Computed values

amorphous InGaZnO4 with a low mass density of 4.75 g cm⁻³, O atom (bonded to 2 In and 1 Ga at 1.84 to 2.10 Å), defect-free, quenched sample 8 by DFT (r2SCAN) (remark: such values missed their lab check; a learned potential made the glass) => ¹⁷O quadrupolar coupling constant C_Q 4.07 MHz, asymmetry parameter η of the electric field gradient tensor 0.53